First-principles data

crystal	space group	functional	result
tetragonal Pt5Pd2Cr	No. 139	DFT (r2SCAN)	nearest neighbours (Cr–Pt) 2.73 Å; nearest neighbours (Pt–Pt) 2.73 Å; nearest neighbours (Pd–Pd) 2.77 Å
Sr2IrBiN	P4/mmm	r2SCAN+rVV10	permittivity at 633 nm (ε1) -1.6; permittivity at 633 nm (ε2) 6.1
monoclinic Ca3Mn3As4O16	No. 14	r2SCAN+U	mean electron effective mass 0.48 m_e
hexagonal Pd4YCaGe2	No. 187	DFT (r2SCAN)	reflectance (450 nm) 31 %; reflectance (550 nm) 37 %; reflectance (633 nm) 58 %; reflectance (650 nm) 59 %
hexagonal Nb5Si3N	No. 193	DFT (r2SCAN)	mean Bader charge (Nb) 1.07 e; mean Bader charge (Si) -1.23 e; mean Bader charge (N) -1.65 e
rhombohedral NiV3Zr2	No. 166	DFT (r2SCAN)	largest spin moment within a sphere 0.63 μB
rhombohedral Ga4Pd2RhLa	No. 166	DFT (r2SCAN)	resistivity times mean free path along worst axis 38.8 ×10⁻¹⁶ Ω m²
hexagonal Fe3Cr3SiAs2	No. 189	DFT (r2SCAN)	largest spin moment within a sphere 2.88 μB
triclinic Pr5C2Cl9	No. 2	DFT (r2SCAN)	bulk modulus 39 GPa
trigonal RhGe4	No. 152	DFT (r2SCAN)	interband ε2 (3 eV) 26; interband ε2 (5 eV) 12
monoclinic PdBF5	No. 15	r2SCAN+rVV10	density 4.06 g/cm³
cubic Zn6CuRhBa2	No. 225	DFT (r2SCAN)	colour CIELAB (L*) 74; colour CIELAB (a*) 0.00; colour CIELAB (b*) -12; colour CIELAB (C*) 12